rev-vdW-DF2 predicts that the band of the O-H stretch of OH bonded to Si (one mode per cell) at the reacting site before the step Zr-O-H* + HfCl4 → Zr-O-HfCl3* + HCl (earlier: ZrCl4 binds at O-H and loses Cl as HCl, then H2O replaces the grafted group's Cl with OH, releasing HCl (three times)) on α-cristobalite SiO₂(101) slab bearing 4.9 single silanols (≡Si-OH) per square nanometer of surface (1.6 nm² cell) has a mean length of the stretching bonds of 0.975 Å.